| Compound | Symmetry | System | Method | Remark | Isotropic ³⁵Cl hyperfine coupling a [MHz] | Axial ³⁵Cl hyperfine coupling b (A∥ = a + 2b) [MHz] |
|---|---|---|---|---|---|---|
| β-gallium sesquioxide | C2/m | complex formed by Cl substituting for O and Ca substituting for Ga, charge +1, spin 1/2, on the O site with 3 Ga at a mean 1.91 Å and the Ga site with 6 O at a mean 2.00 Å, about C1 symmetry, nucleus: Cl with 2 Ga at 2.24 to 2.41 Å and 1 Ca at 2.55 Å, part of the defect, 3.39 Å from the atom with the most spin | HSE06 | the isotropic part lacks core polarization; in a test radical the isotropic part was over 25% off the all-electron value | -0.38 | 0.21 |
| 4H-SiC | P63mc | Cl on C's site next to Sc on Si's site, 4H polytype, charge +1, spin 1/2, on the quasi-cubic site of C and the quasi-cubic site of Si, about Cs symmetry, nucleus: Cl with 3 Si at 2.24 to 2.53 Å and 1 Sc at 2.49 Å, part of the defect, 2.53 Å from the atom with the most spin | r2SCAN on HSE06 geometries | the isotropic part lacks core polarization; in a test radical the isotropic part was over 25% off the all-electron value | 79.4 | 1.43 |